Computed values

crystal, space group, functional, remark, mixing enthalpy with respect to Cmcm YRe2SiC and Cmcm YRe2SiB [meV per atom]
Y2Re4Si2BC, #12, MACE-MPA-0 (machine-learned potential), doubtful: the cell and its end members may not have kept one structure, -8.146